First-principles data

We ran r2SCAN on F(i)-H(i) in low quartz (SiO2) (charge 0, C1 symmetry, local vibrational mode: the highest of 3, mainly a stretch of O-H) and found that its vibrational frequency in the harmonic approximation is 3670 cm-1, its harmonic wavenumber for a supercell of 72 lattice sites with single-k-point sampling is 3639 cm-1, its harmonic wavenumber with deuterium substituted for the hydrogen atom of the defect is 2673 cm-1 and its ¹⁸O-labelled mode wavenumber in the harmonic approximation (label replacing one ¹⁶O at 0.97 Å from the H of the defect) is 3659 cm-1. We ran r²SCAN (VASP) on substitutional Zn on the Ga sublattice at an anti-phase boundary on (110) in GaP (F-43m) (after sliding sideways from the ideal structure, charge -1) (remark: not checked against measurements; the reference site may not be converged) and found that its ΔE_seg (site adjacent to the fault plane, nearest position, negative = segregation favored) is 0.249 eV and its ΔE_seg (most favorable site near the fault, negative = segregation favored) is -0.068 eV. When the reaction Zn* + 2 Cl* + HCOOH(g) → Zn vacancy + ZnCl(HCOO)(g) + HCl(g) at a top Zn atom (originally bonded to 4 Cl) on δ-ZnCl2(100) (1.82 nm² cell) is calculated with rev-vdW-DF2//r²SCAN+rVV10 (remark: r2SCAN+rVV10 missed its lab check on which materials etch), the ΔE_overall per atom removed is 2.71 eV. We ran HSE06 on r²SCAN geometries on an O atom (bonded to 2 In and 1 Zn; to 3 In and 1 Zn without the defect; 3.25 Å from the defect) at interstitial H (charge -1; as H on metal; nearest metals In at 1.8 Å, Zn at 1.8 Å, Ga at 2.8 Å, In at 2.9 Å and Zn at 3.0 Å) in amorphous mixed oxide of indium, gallium and zinc in the atomic proportions 4:2:3 (remark: such values missed their lab check; a learned potential made the glass; usually not the lowest form at this charge) and found that its C_Q (e²qQ/h) of ¹⁷O is 2.43 MHz. We ran rev-vdW-DF2 on O2(ads) → 2 O(ads) on W(110) (remark: not checked against measurements) and found that its reaction energy for separately adsorbed reactants and products is -6.97 eV. We ran r²SCAN on r²SCAN+rVV10 geometries on a free-standing (011) film of 8 cation layers cut from polar orthorhombic (Pca21) ZrO2 (polar axis c, with 1 HF taken up on each face per 38 Å² cell) (remark: not checked against measurements; includes the effect of the field from its faces' net charge; it may have no barrier to the lower form; only metastable) and found that its surface excess energy per unit area relative to the parent crystal and gaseous HF at 0 K, averaged over both sides is 0.645 J m-2 and its E_rel w.r.t. monoclinic P21/c bulk and HF(g) at 0 K is 240.3 meV per cation. We ran HSE06 on r²SCAN geometries on amorphous HfSiO4 with one added Rh atom (charge +1, mean over cells) (remark: not checked against measurements; a learned potential made the glass) and found that its barrier to diffuse 10 Å from its lowest-energy site is 1.16 eV. When the reaction N-H* + Hf(NMe2)4 → N-Hf(NMe2)3* + HNMe2 (Hf(NMe2)4 = tetrakis(dimethylamido)hafnium) at a full inhibitor layer of 2,2,6,6-tetramethyl-3,5-heptanedione (enol) (bound by Hthd + NH2* → C11H19O2* + NH3; 1.7 per nm²), less one molecule per cell, on amorphous Si3N4 with 4.3 NH2 and 4.3 NH per 100 Å² of surface (1.16 nm² cell, gas at 10 Pa) is calculated with transition-state theory on HSE06-D3(BJ)//r²SCAN+rVV10 (remark: not checked against measurements; its edge-sharing tetrahedra may be unusually reactive; one patch of a glass that a learned potential made; the reference layer relaxed to a lower form; the slab has a lower form; with estimated vibrations), the Arrhenius Ea of the reaction from the adsorbed state at 250 °C is 1.10 eV, the log10 of the first-order rate constant for reaction of the adsorbed species, in s⁻¹, at 250 °C is -3.1, the log10 kr (reverse reaction, kr in s⁻¹) at 250 °C is 3.2 and the log10 γ (γ = reaction probability per collision) at 250 °C is -12.4.